1. elementary step RhCl(CO)2* → RhCl(CO)* + CO* on Rh(211) at an Al precoverage of 5.6 nm⁻², supercell area of 1.07 nm²: harmonic transition-state theory on rev-vdW-DF2 (remark: this method missed its lab check on clean surfaces' barriers; a ligand is bound by another atom than usual; an adsorbed state may be short-lived; it may split as it lands; may be too fast, as any rise to the separated fragments isn't counted) lg(k_fwd/s⁻¹) at 200 °C 12.2, lg(k_fwd/s⁻¹) at 300 °C 12.3, lg(k_fwd/s⁻¹) at 400 °C 12.3
2. the reaction Ru(acac)2(CO)2* → Ru(acac)2(CO)* + CO* on Ru(10-15) precovered with 1.2 acac per nm², 1.69 nm² cell, acac: acetylacetonate: harmonic transition-state theory on rev-vdW-DF2 (remark: this method missed its lab check on clean surfaces' barriers; may be too fast, as any rise to the separated fragments isn't counted) lg(k_fwd/s⁻¹) at 200 °C 8.2, lg(k_fwd/s⁻¹) at 300 °C 9.2, lg(k_fwd/s⁻¹) at 400 °C 9.8